Simulation summary

With DFT (r2SCAN), we obtain for TaVRhIr (I-4m2) an Ir 5d PDOS per atom integrated over occupied states of 7.9 and a barycentre of the filled part of the Ir 5d band referenced to the Fermi energy of -3.50 eV. Calculations on Mg2ScNbN4 (P2/m) with DFT (r2SCAN) yield a Sc 3d PDOS per atom integrated over occupied states of 1.4, a VBM-referenced center of mass of the occupied Sc 3d partial DOS of -2.76 eV, a Nb 4d PDOS per atom integrated over occupied states of 2.9, a VBM-referenced center of mass of the occupied Nb 4d partial DOS of -3.93 eV, a N 2p PDOS per atom integrated over occupied states of 4.5 and a VBM-referenced center of mass of the occupied N 2p partial DOS of -2.66 eV. Calculations on BiGaHfO5 (C2/c) with DFT (r2SCAN) yield a Ga 4p PDOS per atom integrated over occupied states of 0.8, a VBM-referenced center of mass of the occupied Ga 4p partial DOS of -3.57 eV, a Hf 5d PDOS per atom integrated over occupied states of 1.7, a VBM-referenced center of mass of the occupied Hf 5d partial DOS of -3.37 eV, an O 2p PDOS per atom integrated over occupied states of 5.0 and a VBM-referenced center of mass of the occupied O 2p partial DOS of -2.39 eV. Calculations on Ag2Zn5Ga5 (C2/m) with DFT (r2SCAN) yield a Ga 4p PDOS per atom integrated over occupied states of 2.5 and a barycentre of the filled part of the Ga 4p band referenced to the Fermi energy of -3.98 eV. With DFT (r2SCAN), we obtain for Ba2Pd12Bi7 (P-3) a Bi 6p PDOS per atom integrated over occupied states of 3.4 and a barycentre of the filled part of the Bi 6p band referenced to the Fermi energy of -3.24 eV. Calculations on TlYSn2Cl8 (P-1) with r2SCAN+rVV10 yield a Sn 5p PDOS per atom integrated over occupied states of 1.4, a Cl 3p PDOS per atom integrated over occupied states of 5.4 and a VBM-referenced center of mass of the occupied Cl 3p partial DOS of -2.35 eV. With DFT (r2SCAN), we obtain for NiPdCuSn (I-4m2) a Sn 5s PDOS per atom integrated over occupied states of 1.4, a barycentre of the filled part of the Sn 5s band referenced to the Fermi energy of -8.57 eV, a Sn 5p PDOS per atom integrated over occupied states of 3.0 and a barycentre of the filled part of the Sn 5p band referenced to the Fermi energy of -4.35 eV. With r2SCAN+rVV10, we obtain for ScPoBr (Pmmn) a Sc 3d PDOS per atom integrated over occupied states of 1.6, a VBM-referenced center of mass of the occupied Sc 3d partial DOS of -3.06 eV, a Po 6p PDOS per atom integrated over occupied states of 4.6, a VBM-referenced center of mass of the occupied Po 6p partial DOS of -2.57 eV, a Br 4p PDOS per atom integrated over occupied states of 5.4 and a VBM-referenced center of mass of the occupied Br 4p partial DOS of -4.17 eV. Calculations on AgAuP4 (Cmmm) with DFT (r2SCAN) yield an Ag 4d PDOS per atom integrated over occupied states of 9.8, a barycentre of the filled part of the Ag 4d band referenced to the Fermi energy of -4.69 eV, an Au 5d PDOS per atom integrated over occupied states of 9.4, a barycentre of the filled part of the Au 5d band referenced to the Fermi energy of -5.40 eV, a P 3p PDOS per atom integrated over occupied states of 3.5 and a barycentre of the filled part of the P 3p band referenced to the Fermi energy of -4.64 eV. With r2SCAN+U, we obtain for FeSnF4 (P-1) a F 2p PDOS per atom integrated over occupied states of 5.7 and a VBM-referenced center of mass of the occupied F 2p partial DOS of -5.40 eV. Calculations on C14H24F4N4Ti (P-1) with r2SCAN+rVV10 yield a C 2p PDOS per atom integrated over occupied states of 2.9, a VBM-referenced center of mass of the occupied C 2p partial DOS of -5.00 eV, a F 2p PDOS per atom integrated over occupied states of 5.6 and a VBM-referenced center of mass of the occupied F 2p partial DOS of -3.85 eV. Calculations on C15H13N3O2 (P-1) with r2SCAN+rVV10 yield a C 2p PDOS per atom integrated over occupied states of 2.7, a VBM-referenced center of mass of the occupied C 2p partial DOS of -5.41 eV, a H 1s PDOS per atom integrated over occupied states of 0.7, a VBM-referenced center of mass of the occupied H 1s partial DOS of -6.22 eV, an O 2p PDOS per atom integrated over occupied states of 4.3 and a VBM-referenced center of mass of the occupied O 2p partial DOS of -5.14 eV.